DFT results

tetragonal PtTi2O6 (platinum titanium oxide) in P42/mnm, temperature: 300; Boltzmann equation in PET-MAD, on a structure that the potential relaxed and DFT didn't; mean width of the phonons, as a share of their frequency, at 300 K by the Boltzmann equation in a learned potential 9.38 %
rhombohedral Cu2MoO4 (copper molybdenum oxide) in R-3, temperature: 300; Boltzmann equation in PET-MAD, on a structure that the potential relaxed and DFT didn't; mean width of the phonons, as a share of their frequency, at 300 K by the Boltzmann equation in a learned potential 23.19 %
orthorhombic CsNiO2 (cesium nickel oxide) in C2221, temperature: 300; Boltzmann equation in PET-OMat, on a structure that the potential relaxed and DFT didn't; mean width of the phonons, as a share of their frequency, at 300 K by the Boltzmann equation in a learned potential 30.45 %
tetragonal MgNiO2 (magnesium nickel oxide) in P4/mmm, temperature: 300, grain: 20; Boltzmann equation in PET-OMat, on a structure that the potential relaxed and DFT didn't; mean width of the phonons, as a share of their frequency, at 300 K by the Boltzmann equation in a learned potential 1.56 %; share of the lattice thermal conductivity that is tunnelling between modes at 300 K by the Boltzmann equation in a learned potential 0.97 %; share of the heat-carrying phonons' scattering that is by four-phonon collisions at 300 K by the Boltzmann equation in a learned potential 8.5 %; free path beyond which half of the heat is carried at 300 K by the Boltzmann equation in a learned potential 216.5 nm
rhombohedral Cu3Au5S4 (copper gold sulfide) in R-3, temperature: 300; Boltzmann equation in PET-MAD, on a structure that the potential relaxed and DFT didn't; mean width of the phonons, as a share of their frequency, at 300 K by the Boltzmann equation in a learned potential 32.70 %
Ag3Sn2Si3P6 in I-43m, temperature: 300; Boltzmann equation in PET-MAD, on a structure that the potential relaxed and DFT didn't; mean width of the phonons, as a share of their frequency, at 300 K by the Boltzmann equation in a learned potential 3.66 %; share of the heat-carrying phonons' scattering that is by four-phonon collisions at 300 K by the Boltzmann equation in a learned potential 10.4 %
monoclinic Cs2HgSnSe2S2 in C2/c, temperature: 300; Boltzmann equation in PET-MAD, on a structure that the potential relaxed and DFT didn't; mean width of the phonons, as a share of their frequency, at 300 K by the Boltzmann equation in a learned potential 11.94 %
LaPtSb in F-43m, temperature: 300; Boltzmann equation in PET-OMat, on a structure that the potential relaxed and DFT didn't; mean width of the phonons, as a share of their frequency, at 300 K by the Boltzmann equation in a learned potential 9.27 %
orthorhombic K2MgSiO4 in Pca21, temperature: 300; Boltzmann equation in PET-MAD, on a structure that the potential relaxed and DFT didn't; mean width of the phonons, as a share of their frequency, at 300 K by the Boltzmann equation in a learned potential 14.10 %
triclinic TlBaGa3Si5O16 in P1, temperature: 300; Boltzmann equation in PET-MAD, on a structure that the potential relaxed and DFT didn't; mean width of the phonons, as a share of their frequency, at 300 K by the Boltzmann equation in a learned potential 9.34 %
orthorhombic Cs2BiCuTe3 (cesium bismuth copper telluride) in P212121, temperature: 300; Boltzmann equation in PET-MAD, on a structure that the potential relaxed and DFT didn't; mean width of the phonons, as a share of their frequency, at 300 K by the Boltzmann equation in a learned potential 17.75 %